- RuCoPtAg (space group Pmmm): DFT-r2SCAN (remark: doubtful: it includes the strain energy of another functional's geometry) enthalpy of formation 0.32 eV atom⁻¹
- Pt₂RuIrSi₄ (space group Pm), at 12 GPa: MACE-MPA-0 (machine-learned potential) atomic volume 14.0 Å^3/atom
- TaGeSi (space group I4mm): DFT-r2SCAN N(E) within ~0.2 eV of EF 0.260 states/eV per atom
- NbTi₂Si₂Ge (space group P2/m), +4.5% biaxial strain in the (001) plane, other dimensions held: DFT-r2SCAN avg. NN distance rNN 2.658 Å, distance from silicon to the closest atom in its first coordination shell 2.634 Å, maximum distance from Si to its first-shell neighbors 3.214 Å
- CdZnSeTe (space group R3m), -1.2% biaxial strain in the (10-10) plane: MACE-MPA-0 (machine-learned potential) (remark: without LO-TO splitting) ω_max(Γ) 169 1/cm
- K₂Si₂O₅ (space group I4₁/a), +2% biaxial strain in the (110) plane: PBE+D3 (remark: doubtful) directional harmonic mean hole mass ⟨1/mh*⟩⁻¹ 4.149 m₀
- tetragonal CsO₂, at 2 GPa: DFT-PBEsol wavenumber of the lowest-lying optical phonon at the Brillouin zone centre (negative if imaginary) 156.9 1/cm
- CaMn₂O₃ (space group P2₁/m): PBE+U maximum site-projected spin moment 4.490 Bohr magnetons
- AgMgHBr₂ (space group Pmmm): MACE-MPA-0 (machine-learned potential) enthalpy of formation -0.59 eV atom⁻¹
- CuInCl₄ (space group R-3m): PET-OMat-S+D3(BJ) (machine-learned potential) atomic volume 22.8 Å^3/atom
- W₂MoReS₈ (space group P-6m2), at 1.5 GPa: r2SCAN+D3(BJ) atomic volume 17.4 Å^3/atom
- RhCo7 (space group C2/m), -1% uniaxial strain along [001]: DFT-PBEsol N(E) within ~0.2 eV of EF 1.232 states/eV per atom, electron spin polarization in an energy window around EF -58.74 %, maximum site-projected spin moment 1.728 Bohr magnetons, strain energy 1.061 meV per atom, tension-positive uniaxial stress -3.080 GPa